| Crystal | Symmetry | Theory | Bulk modulus [GPa] |
|---|---|---|---|
| hexagonal V2Ge2C | P63/mmc, No. 194 | r²SCAN | 165 |